DFT results

formula  space group  method  remark  result
F6 Hg1 Na1 Rb2  I4/mmm, No. 139  r2SCAN  -  mean Hg spin magnetic moment including the spin polarization it induces 1 μB
Co1 Mn1 O4  C2/c, No. 15  r²SCAN+U  -  mean Co spin magnetic moment including the spin polarization it induces 1 μB; mean Mn spin magnetic moment including the spin polarization it induces 3 μB
Cs1 F8 Os1  P4/nmm, No. 129  r2SCAN  -  mean Os spin magnetic moment including the spin polarization it induces 1 μB
Br9 K3 Li1 Mn2  P-3m1, No. 164  r2SCAN  -  mean Mn spin magnetic moment including the spin polarization it induces 4.49 μB
Zn2FeTa2O8  C2/c  r²SCAN+U  -  mean Fe spin magnetic moment including the spin polarization it induces 4 μB
Mn3PS8  R-3m  r²SCAN+rVV10  Some of its fitted couplings may be false, so none of these values can be relied on  mean Mn spin magnetic moment including the spin polarization it induces 2.7 μB
Ta2FeB2  Immm  r2SCAN  -  mean Fe spin magnetic moment including the spin polarization it induces 2.02 μB
Ba2 Ca1 O6 Rh1  Fm-3m, No. 225  r2SCAN  -  mean Rh spin magnetic moment including the spin polarization it induces 2.86 μB
Ca1 F6 Ni1 Zn1  P4<sub>2</sub>nm, No. 102  r²SCAN+U  -  mean Ni spin magnetic moment including the spin polarization it induces 2 μB
Sc3Zr2Zn  P4/mmm  r2SCAN  With all its spins parallel, the crystal lies 5.1 meV per spin above this order in r2SCAN, which is far less than in the model. So its spins don't follow the model, and none of these values can be relied on  mean Zr spin magnetic moment including the spin polarization it induces 0.52 μB
Cr1 Sb1 Se3  Pnma, No. 62  r²SCAN+rVV10  -  mean Cr spin magnetic moment including the spin polarization it induces 3 μB
C6 Cs2 Fe1 N6 Rb1  P2<sub>1</sub>/c, No. 14  r2SCAN  -  mean Fe spin magnetic moment including the spin polarization it induces 1 μB
Ca2 Co2 Ga3  C2/m, No. 12  r2SCAN  -  mean Co spin magnetic moment including the spin polarization it induces 0.81 μB
Cu1 O9 P3  Cc, No. 9  r2SCAN  -  mean Cu spin magnetic moment including the spin polarization it induces 2 μB
(NH4)2Fe(SO4)2·6H2O  P21/c  r²SCAN+U+rVV10  -  mean Fe spin magnetic moment including the spin polarization it induces 4 μB
Cl8 H2 K1 Os1  P-1, No. 2  r²SCAN+rVV10  -  mean Os spin magnetic moment including the spin polarization it induces 3 μB
Ag2 Eu1 F2 Sr1 Te2  P4mm, No. 99  r²SCAN+U  -  mean Eu spin magnetic moment including the spin polarization it induces 6.99 μB
Br6 H2 Mn1  C2/c, No. 15  r²SCAN+U+rVV10  -  mean Mn spin magnetic moment including the spin polarization it induces 3 μB
BaCoN3  Cmcm  r2SCAN  -  mean Co spin magnetic moment including the spin polarization it induces 1.71 μB
F6 Na2 Tc1  P-3m1, No. 164  r2SCAN  -  mean Tc spin magnetic moment including the spin polarization it induces 3 μB
I4 In1 Ti1  C2/m, No. 12  r²SCAN+U+rVV10  -  mean Ti spin magnetic moment including the spin polarization it induces 1 μB
As3 Gd1 Mn3 Na3 O15  P6<sub>3</sub>/m, No. 176  r²SCAN+U  -  mean Gd spin magnetic moment including the spin polarization it induces 7 μB; mean Mn spin magnetic moment including the spin polarization it induces 4 μB
RhMoO4  I41md  r²SCAN+U  -  mean Mo spin magnetic moment including the spin polarization it induces 1 μB
F6 Mn1 Zn2  R3, No. 146  r²SCAN+U  -  mean Mn spin magnetic moment including the spin polarization it induces 5 μB